Ge [Fd-3m], in tension along [211], other stresses relaxed by r²SCAN -> tensile Cauchy stress σ at a strain of 1% 1.34 GPa, tensile Cauchy stress σ at a strain of 2.5% 3.28 GPa, tensile Cauchy stress σ at a strain of 5% 6.12 GPa, tensile Cauchy stress σ at a strain of 7.5% 8.68 GPa, tensile Cauchy stress σ at a strain of 10% 10.7 GPa, tensile Cauchy stress σ at a strain of 12.5% 12.3 GPa
AlN [P63mc], ordered alloy with B on 1 of 6 Al sites, wurtzite structure, neutral Al5BN6 cell of symmetry P31m, in tension along [0001], other stresses relaxed by PBEsol -> tensile Cauchy stress σ at a strain of 10% 30.7 GPa, tensile Cauchy stress σ at a strain of 10.3% 29.7 GPa, tensile Cauchy stress σ at a strain of 10.6% 28.1 GPa, tensile Cauchy stress σ at a strain of 11.2% 20.9 GPa, tensile Cauchy stress σ at a strain of 12.5% 20.5 GPa
cubic GaAs (gallium arsenide) [F-43m, no. 216], constant hydrostatic P = 8 GPa, tension ∥ [100], other σij relaxed, σ and ε referenced to the state under P alone by RPBE (remark: past the first instability in r2SCAN) -> tensile Cauchy stress σ at a strain of 27.5% 20.3 GPa, tensile Cauchy stress σ at a strain of 30% 19.6 GPa
Si (silicon) [Fd-3m, no. 227], ordered substitutional alloy with Be occupying 1/16 of the Si sites, neutral Si15Be supercell, space group F-43m, uniaxial tension along [111], all other stress components relaxed by RPBE -> tensile Cauchy stress σ at a strain of 15% 16.9 GPa, tensile Cauchy stress σ at a strain of 17.5% 18.3 GPa, tensile Cauchy stress σ at a strain of 20% 18.9 GPa, tensile Cauchy stress σ at a strain of 22.5% 18.7 GPa, tensile Cauchy stress σ at a strain of 25% 16.5 GPa
CoSi2 [Fm-3m], fluorite-type structure, in tension along [100], other stresses relaxed by RPBE (remark: past the first instability in r2SCAN) -> tensile Cauchy stress σ at a strain of 60% 34.8 GPa, tensile Cauchy stress σ at a strain of 62.5% 34.6 GPa, tensile Cauchy stress σ at a strain of 65% 34.3 GPa, tensile Cauchy stress σ at a strain of 67.5% 34.0 GPa
cubic Mo (molybdenum) [Im-3m, no. 229], one-dimensional strain normal to (111), laterally clamped by r²SCAN -> tensile Cauchy stress σ at a strain of 1.2% 4.64 GPa, tensile Cauchy stress σ at a strain of 3% 10.9 GPa, tensile Cauchy stress σ at a strain of 6% 19.6 GPa, tensile Cauchy stress σ at a strain of 9% 26.3 GPa, tensile Cauchy stress σ at a strain of 12% 31.4 GPa
cubic NiAl (nickel monoaluminide) [Pm-3m, no. 221], constant hydrostatic P = 4 GPa, tension ∥ [100], other σij relaxed, σ and ε referenced to the state under P alone by PBEsol -> tensile Cauchy stress σ at a strain of 15% 9.63 GPa, tensile Cauchy stress σ at a strain of 17.5% 11.0 GPa, tensile Cauchy stress σ at a strain of 20% 12.1 GPa, tensile Cauchy stress σ at a strain of 22.5% 13.4 GPa, tensile Cauchy stress σ at a strain of 25% 15.5 GPa, tensile Cauchy stress σ at a strain of 27.5% 17.8 GPa